Task: estimate the HSE06-D3//r²SCAN+rVV10 result for H₂ adsorbed on chlorinated rutile TiO₂(110) with 2.6 terminal and 2.6 bridging Cl per nm² (coverage 0.87 per nm², intact) (remark: not checked against measurements; depends on the slab's thickness).
Answer: adsorption energy (negative if bound) -0.23 eV

Task: estimate the r²SCAN+rVV10 result for GaEt3 adsorbed on bare C54-TiSi2(001) (coverage 0.64 per nm², intact) (remark: not checked against measurements; the thin slab distorts; the surface is metastable, as it has a lower form; at best metastable, as a reacted form is lower in r2SCAN+rVV10).
Answer: adsorption energy (negative if bound) -2.07 eV

Task: estimate the RPBE-D3//r²SCAN+rVV10 result for GaCl₃ on hydroxylated monoclinic ZrO₂(1̄11) with 4.5 bridging OH per nm² (coverage 0.75 per nm², intact) (remark: not checked against measurements; counts from the monomer, though the vapour can be largely dimers; a bond of the surface opens).
Answer: adsorption energy (negative if bound) -2.20 eV

Q: What does r²SCAN+rVV10 give for SiMe3(NMe2) adsorbed on TiN(111), with a full layer of O in the places of the next N, and H on one O in three (coverage 1.08 per nm², intact) (remark: not checked against measurements; an idealized termination)?
A: The adsorption energy (negative if bound) is -1.21 eV.

Q: What does RPBE//rev-vdW-DF2 give for SiI₄* on the Si-terminated hexagonal MoSi₂(101̄1) surface (remark: the same calculation in rev-vdW-DF2 missed its lab check)?
A: The adsorption energy (negative if bound) is 0.33 eV and the formation energy (against HI(g), SiH4(g) and H2(g)) is -1.99 eV.

Q: What does r²SCAN+rVV10 give for WOCl4 adsorbed on hydroxylated α-Al2O3(0001), with 15.3 bridging OH per nm² (coverage 0.73 per nm², intact) (remark: not checked against measurements; a bond of the surface opens)?
A: The adsorption energy (negative if bound) is -1.09 eV.

Task: estimate the optB88-vdW//rev-vdW-DF2 result for CH₃CH₂CH₂CH₃/RuAl(100) (Al-terminated) (remark: the same calculation in rev-vdW-DF2 missed its lab check).
Answer: adsorption energy (negative if bound) -0.46 eV and formation energy (against CH4(g) and H2(g)) 1.50 eV

Q: What does rev-vdW-DF2//r²SCAN+rVV10 give for acetylacetone (enol) adsorbed on fluorinated monoclinic HfO2(-111), with 18.3 F per nm² (coverage 0.76 per nm², intact) (remark: not checked against measurements; the surface is metastable, as it has a lower form; a bond of the surface opens)?
A: The adsorption energy (negative if bound) is -1.42 eV.

Q: What does r²SCAN+rVV10 give for WF6 adsorbed on 4H-SiC(0001), with one OH on each top Si atom (coverage 1.02 per nm², intact) (remark: not checked against measurements; an idealized termination)?
A: The adsorption energy (negative if bound) is -0.31 eV.

Task: estimate the HSE06-D3//r²SCAN+rVV10 result for acetylacetone (enol) adsorbed on a free monolayer of MoS2, with one top S in 16 missing (coverage 0.72 per nm², intact) (remark: not checked against measurements).
Answer: adsorption energy (negative if bound) -0.71 eV

Task: estimate the r²SCAN+rVV10//rev-vdW-DF2 result for cyclo[C(CH2)CHCHCHCH] adsorbed on Al/Sc-terminated Al3Sc(111) precovered with 12.1 N per nm² (1.16 nm² cell) (remark: the same calculation in rev-vdW-DF2 missed its lab check on clean surfaces; the surface itself rearranges; the layer rearranges into a lower form than its reference; the layer has a lower arrangement that the search missed; may include a further rebuilding of the surface).
Answer: adsorption energy (negative if bound) -3.78 eV and change in adsorption energy from the clean surface (positive if weaker) -1.16 eV

Task: estimate the RPBE result for H2O adsorbed on bare IrO2(110) (coverage 0.83 per nm², intact) (remark: the same calculation in r2SCAN+rVV10 missed its lab check; the thin slab distorts).
Answer: adsorption energy (negative if bound) -1.10 eV

Task: estimate the r²SCAN+rVV10 result for CO adsorbed on GaN(0001), with NH2 on three in four of the top Ga atoms and NH3 on the rest (coverage 0.95 per nm², intact) (remark: not checked against measurements; the slab has an unscreened polarization field).
Answer: adsorption energy (negative if bound) -0.14 eV

Q: What does RPBE-D3//r²SCAN+rVV10 give for MgCp2 adsorbed on hydroxylated wurtzite ZnO(10-10), with 3.0 terminal OH, 3.0 bridging OH and 3.0 H2O per nm² (coverage 0.75 per nm², intact) (remark: not checked against measurements; partly dissociated, with a bond stretched by over 18%; the gap nearly closes, so it's sensitive to the cell and method; a bond of the surface opens)?
A: The adsorption energy (negative if bound) is -1.42 eV.

Q: What does HSE06-D3//r²SCAN+rVV10 give for SiMe3(OMe) adsorbed on bare α-MoO3(010) (coverage 0.77 per nm², intact) (remark: not checked against measurements; at best metastable, as a reacted form is lower in r2SCAN+rVV10)?
A: The adsorption energy (negative if bound) is -0.41 eV.

Task: estimate the RPBE-D3//r²SCAN+rVV10 result for CF adsorbed on bare Si(100), with buckled dimers (p(2×2)) (coverage 0.85 per nm², intact) (remark: the same calculation in r2SCAN+rVV10 missed its lab check; at best metastable, as a reacted form is lower in r2SCAN+rVV10).
Answer: adsorption energy (negative if bound) -3.11 eV

Q: What does rev-vdW-DF2 give for HI on I-precovered Mo(110) (6.2 I/nm²) (1.12 nm² cell) (remark: this method missed its lab check on clean surfaces)?
A: The adsorption energy (negative if bound) is -0.31 eV.

Q: What does rev-vdW-DF2 give for SiHCl₃ adsorbed on the clean NiSi(010) surface, indexed in the Pnma setting with b shortest (coverage 0.89 per nm², intact) (remark: not checked against measurements; may include a relaxation of the slab itself; the thin slab distorts; the surface is metastable, as it has a lower form; at best metastable, as a reacted form is lower in r2SCAN+rVV10)?
A: The adsorption energy (negative if bound) is -1.24 eV.

Task: estimate the vdW-DF2 result for SiHMe3 adsorbed on W(110), with half a layer of O in threefold hollows (2×1) (coverage 0.88 per nm², intact) (remark: not checked against measurements).
Answer: adsorption energy (negative if bound) -0.62 eV

Task: estimate the optB88-vdW//rev-vdW-DF2 result for SiCl₃CH₃_ads on nickel (111) (remark: the same calculation in rev-vdW-DF2 missed its lab check).
Answer: adsorption energy (negative if bound) -0.61 eV and formation energy (against CH4(g), SiH4(g), HCl(g) and H2(g)) -3.06 eV

Task: estimate the r²SCAN+rVV10 result for BCl₃ adsorbate on Si–CH₃-functionalized α-cristobalite SiO₂(101) (Si–CH₃: 4.9 nm⁻²) (coverage 0.61 per nm², intact) (remark: not checked against measurements).
Answer: adsorption energy (negative if bound) -0.25 eV

Q: What does r²SCAN+rVV10 give for adsorbed N₂ on unpassivated Ge(100) with a p(2×2) buckled-dimer reconstruction (coverage 0.78 per nm², intact) (remark: this method missed its lab check)?
A: The adsorption energy (negative if bound) is -0.14 eV.

Task: estimate the RPBE//rev-vdW-DF2 result for Ru(CO)₄_ads on ruthenium (0001) (remark: the same calculation in rev-vdW-DF2 missed its lab check; some starts fell apart, so it may be short-lived).
Answer: adsorption energy (negative if bound) -2.11 eV and formation energy (against Ru(s), CH4(g), H2O(g) and H2(g)) 6.74 eV

Task: estimate the ωB97M-V//r²SCAN+rVV10 result for SiH2(NEt2)2 adsorbed on β-Si3N4(0001) with 6.0 F and 6.0 NH per nm² (coverage 0.67 per nm², intact) (remark: not checked against measurements).
Answer: adsorption energy (negative if bound) -0.83 eV

Task: estimate the r²SCAN+rVV10//rev-vdW-DF2 result for the Al(N(CH₃)₂)2F surface species on the Al-terminated (110) facet of Al₃Ta (remark: the same calculation in rev-vdW-DF2 missed its lab check).
Answer: adsorption energy (negative if bound) -3.37 eV and formation energy (against Al(s), CH4(g), NH3(g), HF(g) and H2(g)) -0.93 eV

Q: What does r²SCAN+rVV10 give for Zn(iPr)2 adsorbed on bare Cu(111) (coverage 0.67 per nm², intact) (remark: this method missed its lab check; at best metastable, as a reacted form is lower in r2SCAN+rVV10)?
A: The adsorption energy (negative if bound) is -1.48 eV.

Q: What does rev-vdW-DF2//r²SCAN+rVV10 give for SiH3(NMe2) adsorbed on fluorinated bixbyite Y2O3(111), with 3.1 bridging F per nm² (coverage 0.52 per nm², intact) (remark: not checked against measurements)?
A: The adsorption energy (negative if bound) is -1.12 eV.

Q: What does optB88-vdW//rev-vdW-DF2 give for Co(CO)3(NO) adsorbed on Si-terminated CoSi2(111) precovered with 2.7 O per nm² (1.12 nm² cell) (remark: the same calculation in rev-vdW-DF2 missed its lab check on clean surfaces; the surface itself rearranges)?
A: The adsorption energy (negative if bound) is -0.66 eV and the change in adsorption energy from the clean surface (positive if weaker) is -0.14 eV.

Q: What does rev-vdW-DF2 give for H2 adsorbed on Rh(111) precovered with 1.3 acac per nm² (1.57 nm² cell, acac: acetylacetonate) (remark: this method missed its lab check on clean surfaces; it may split as it lands)?
A: The adsorption energy (negative if bound) is -0.46 eV.

Q: What does r²SCAN+rVV10//rev-vdW-DF2 give for Al(CH3CH(CH3)O)(C2H5)2 adsorbed on Al-terminated γ-TiAl(110) (remark: the same calculation in rev-vdW-DF2 missed its lab check; some starts fell apart, so it may be short-lived; the slab's lower magnetic state isn't used)?
A: The adsorption energy (negative if bound) is -2.29 eV and the formation energy (against Al(s), CH4(g), H2O(g) and H2(g)) is 2.50 eV.

Q: What does rev-vdW-DF2 give for Ni(iPr-amd)2 adsorbed on Al/Ni-terminated NiAl(110) precovered with 12.2 Al per nm² (1.64 nm² cell, iPr-amd: N,N'-diisopropylacetamidinate) (remark: this method missed its lab check on clean surfaces)?
A: The adsorption energy (negative if bound) is -1.86 eV.

Q: What does ωB97M-V//r²SCAN+rVV10 give for Cl₂ adsorbate on a bare β-Ga₂O₃(010) slab (coverage 0.73 per nm², intact) (remark: not checked against measurements; the surface is metastable, as it has a lower form; at best metastable, as a reacted form is lower in r2SCAN+rVV10)?
A: The adsorption energy (negative if bound) is -0.56 eV.